Computed values

Q: What does r²SCAN give for orthorhombic ZnCo₃Mn₂ (Cmmm, orthorhombic)?
A: The resistivity times mean free path along worst axis is 13.9 ×10⁻¹⁶ Ω m² and the spin polarisation of current is 59 %.

Q: What does r²SCAN give for K3AsO3S (R3c)?
A: The electron density of states mass is 0.48 m_e, the effective density of conduction states at 300 K is 8.4e+18 per cm³, the distance to the next conduction band is 0.84 eV, the hole mass is 23 m_e, the hole density of states mass is 23 m_e and the effective density of valence states at 300 K is 2.8e+21 per cm³.

Task: estimate the r²SCAN result for monoclinic Co₃Ho₂Ge₅ (C2/c, monoclinic).
Answer: electrons per atom (filled shells, Ho 5d) 2.3, band centre from the Fermi level (filled shells, Ho 5d) -3.21 eV, electrons per atom (filled shells, Co 3d) 8.0, band centre from the Fermi level (filled shells, Co 3d) -1.90 eV, electrons per atom (filled shells, Ge 4s) 1.4 and band centre from the Fermi level (filled shells, Ge 4s) -9.20 eV

Q: What does r2SCAN+rVV10 give for monoclinic TlIF (P2₁/c, monoclinic)?
A: The volume is 28 Å³/atom.

Q: What does r²SCAN give for orthorhombic SnAg₅Y₆ (Immm, orthorhombic)?
A: The elastic constant (C11) is 115 GPa, the elastic constant (C12) is 56.8 GPa, the elastic constant (C13) is 43.3 GPa, the elastic constant (C22) is 102 GPa, the elastic constant (C23) is 55.4 GPa and the elastic constant (C33) is 109 GPa.

Q: What does r²SCAN give for orthorhombic YLaO₃ (Ibca, orthorhombic)?
A: The hole mass (along c) is 3.8 m_e, the hole mass (along a) is 6.6 m_e and the hole mass (along b) is 9.4 m_e.

Q: What does r²SCAN give for Sr2VO4Cl (Pbcm)?
A: The electron mass (along b) is 3.8 m_e, the electron mass (along c) is 5.9 m_e and the electron mass (along a) is 31 m_e.

Q: What does r²SCAN give for SrTi(PO4)2 (C2/m)?
A: The mean Bader charge (Sr) is 1.73 e, the mean Bader charge (Ti) is 2.45 e, the mean Bader charge (P) is 3.89 e and the mean Bader charge (O) is -1.50 e.